bare Cu(100), ordered monolayer of the alcohol C18H38O (R-OH → RO* + ½ H2, R = octadecyl), 3.94 molecules per nm², 1 per cell by r2SCAN+rVV10 on rev-vdW-DF2 geometries (remark: not checked against measurements) => energy of reaction per attached molecule starting from the unfunctionalised substrate and the gas (negative if downhill) -2.08 eV, surface work function prior to functionalisation 4.66 eV
rhombohedral perovskite lanthanum aluminium oxide, gallium at the lanthanum position (Ga_La) by HSE06 => lowest charge state that is stable -2 e
IGZO (ZnInGaO₄) (R3m), silver at the indium position (Ag_In), ordered structure, neutral charge state, 2 unpaired electrons, defect concentration 1×10²⁰ cm⁻³ by HSE06 (partly with r2SCAN force constants) + T-matrix and Boltzmann transport (remark: the same calculation in r2SCAN missed its lab check; leaves out scattering by the defect's spin or reorientation; the change in the bonds probably reaches beyond the atoms calculated; the real, disordered material conducts heat much less well) => phonon thermal conductivity normal to the c-axis at 300 K 26.5 W m⁻¹ K⁻¹, lattice thermal conductivity along the c axis at 300 K 17.1 W m⁻¹ K⁻¹
monolayer CuYP₂Se₆ with a CuInP₂S₆-type structure, fixed-lattice homogeneous switching by r2SCAN (remark: not checked against measurements) => uniform polarization reversal barrier 60.92 meV per 10-atom cell